Computed values

At the DFT (r2SCAN) level, cubic Nb2 Ta1 Ti1 [F-43m] shows an E_form of 0.05 eV per atom.
At the DFT (r2SCAN) level, orthorhombic Fe1 Ni3 [Pnma] shows an E_form of -0.04 eV per atom.